Simulation summary

crystal  symmetry  theory  result
CoSbTe  P213  vdW-DF3-opt1  average volume per atom 20.1 Å³/atom
Zr2VIn  P4/mmm  PET-OMat-S (machine-learned potential)  enthalpy of formation -0.10 eV per atom